Computed values

## YSc$_{2}$Pt$_{9}$ (P4/mmm)
TM results
D(E) averaged from about 0.4 eV below to about 0.4 eV above E$_{F}$: 0.642 states/eV per atom

## Y$_{3}$Rh$_{3}$In$_{2}$ (P6$_{3}$/mcm), Sn dopant on an In site (Sn$_\text{In}$), substitution level 1/8
r²SCAN+D3(BJ) results
remark: doubtful: it includes the strain energy of another functional's geometry
substitutional energy: -0.11 eV

## Hf$_{2}$TaS$_{4}$Te$_{2}$ (P3m1)
r²SCAN results
D(E) averaged from about 0.4 eV below to about 0.4 eV above E$_{F}$: 0.342 states/eV per atom

## Rb2PdI2Br4 (I4/mmm), neutral Rb vacancy (V_{Rb}), simulation box of 36 atoms
r²SCAN results
avg. 1NN radial relaxation around the defect (+ outward, − inward): 0.190 Å
maximum host-atom displacement: 0.309 Å